Simulation summary

Q: What does GGA-PBEsol give for HfZrVN3 [#186]?
A: The C33 is 567.0 GPa, the C44 is 119.6 GPa, the Hill-averaged Poisson ratio is 0.269, the longitudinal acoustic velocity (polycrystalline average) is 7.145 km/s, the transverse acoustic velocity vT in polycrystalline form is 4.016 km/s and the Debye temperature (elastic) is 607.0 K.

Task: estimate the HSE result for KSrBiBr6 [#149].
Answer: C33 9.71 GPa, C44 4.16 GPa, Hill-averaged Poisson ratio 0.322, longitudinal acoustic velocity (polycrystalline average) 2.082 km/s, transverse acoustic velocity vT in polycrystalline form 1.066 km/s and Debye temperature (elastic) 103.3 K

Task: estimate the GGA-PBEsol result for Ba2Sc2O5 [#123].
Answer: C33 161.5 GPa, C44 51.96 GPa and Hill-averaged Poisson ratio 0.321

Task: estimate the GGA-PBEsol result for HfMoCu [#129].
Answer: C33 285.4 GPa, C44 76.44 GPa, Hill-averaged Poisson ratio 0.308, longitudinal acoustic velocity (polycrystalline average) 4.915 km/s, transverse acoustic velocity vT in polycrystalline form 2.589 km/s and Debye temperature (elastic) 343.5 K

Task: estimate the HSE result for BaFe2SbAs [#107] (remark: doubtful: a missing or small moment may come from starting with too little spin, or none).
Answer: C33 62.39 GPa and C44 45.93 GPa

Task: estimate the GGA-PBEsol result for HfTi2VN4 [#156].
Answer: C33 635.3 GPa, C44 99.84 GPa, Hill-averaged Poisson ratio 0.280, longitudinal acoustic velocity (polycrystalline average) 7.764 km/s, transverse acoustic velocity vT in polycrystalline form 4.292 km/s and Debye temperature (elastic) 670.0 K

Task: estimate the GGA-PBEsol result for HfNi6Sn [#187].
Answer: C33 345.3 GPa, C44 59.26 GPa, Hill-averaged Poisson ratio 0.338, longitudinal acoustic velocity (polycrystalline average) 5.186 km/s, transverse acoustic velocity vT in polycrystalline form 2.567 km/s and Debye temperature (elastic) 370.4 K

Task: estimate the HSE result for Nb2W3 [R-3m].
Answer: C33 346.8 GPa, C44 111.7 GPa, Hill-averaged Poisson ratio 0.353, longitudinal acoustic velocity (polycrystalline average) 5.087 km/s, transverse acoustic velocity vT in polycrystalline form 2.424 km/s and Debye temperature (elastic) 319.4 K